Ba2Ag7Zn (space group P-4m2) by r2SCAN => absorption of a small sphere in water (400 to 700 nm) 31 μm²/μm³, absorption of a small sphere in water (700 to 1350 nm) 5.4 μm²/μm³
Ba₄Re₆O₁₉ (space group I23) by r2SCAN => plasma frequency 1.63 eV, rms Fermi velocity 2.07 ×10⁵ m/s, resistivity times mean free path 42.3 ×10⁻¹⁶ Ω m²
Sc₄CoRh₂ (space group R-3m) by r2SCAN => calculated band gap 0.0 eV
La2YAg (space group P4mm) by r2SCAN => volume 31 Å³/atom